When a Re substitutional on Hf in monoclinic hafnia [No. 14] (minimum-energy configuration at every charge state) is calculated with r2SCAN (remark: the supercell may bias an open shell's anisotropy; not checked against measurements), the dE_f/dε_∥ ((001) biaxial strain, tension positive, charge state -1, E_F = E_VBM) is 6 meV/% and the strain sensitivity of the charged-state formation energy at the VBM, q = -1, uniaxial tensile stress along [100], signed per unit tensile strain is -64 meV/%.

When Mo on In's site in bixbyite In2O3 [Ia-3] (in its lowest form at each charge) is calculated with HSE06 (remark: not checked against measurements), the lowest (most negative or least positive) strain derivative of the formation energy among defect orientations, (001) biaxial tension, charge state +3, Fermi level at the valence band maximum is -30 meV/%, the max. slope of formation energy vs. (001) biaxial tensile strain across orientational variants of the defect, q = +3, E_F = VBM is -5 meV/%, the minimum ∂E_form/∂ε over orientations, uniaxial tension along [110] with lateral relaxation, charge state +3, Fermi level at E_v is -24 meV/% and the maximum strain derivative of the defect formation energy over orientations, uniaxial tension along [110], charge state +3, Fermi level at the VBM is 3 meV/%.

We ran DD-r²SCAN on an Ag substitutional on Hf in monoclinic HZO [No. 7] (ordered alloy, lowest-energy configuration for each charge state) (remark: the supercell may bias an open shell's anisotropy; not checked against measurements) and found that its dE_f/dε_∥ ((001) biaxial strain, tension positive, charge state -2, E_F = E_VBM) is -62 meV/% and its strain sensitivity of the charged-state formation energy at the VBM, q = -2, uniaxial tensile stress along [100], signed per unit tensile strain is 7 meV/%.

When interstitial Pt in beta-Si3N4 [P63/m] (in its lowest form at each charge) is calculated with DD-r²SCAN (remark: the supercell may bias an open shell's anisotropy; not checked against measurements), the dE_f/dε_∥ ((001) biaxial strain, tension positive, charge state +1, E_F = E_VBM) is -129 meV/%, the minimum ∂E_form/∂ε over orientations, uniaxial tension along [100] with lateral relaxation, charge state +1, Fermi level at E_v is -114 meV/% and the maximum strain derivative of the defect formation energy over orientations, uniaxial tension along [100], charge state +1, Fermi level at the VBM is 47 meV/%.